Calculated properties

- TiVGeC (P63mc): r2SCAN average volume per atom 12.5 Å³/atom
- defect chalcopyrite ZnAl2Te4: r²SCANh average volume per atom 31.0 Å³/atom